Simulation summary

the 180° domain wall on (11-20) in wurtzite GaN, the armchair inversion boundary, at +1% biaxial strain across the polar axis
functional: r²SCAN+rVV10
remark: this method missed its lab check
expansion across the domain wall: 6 pm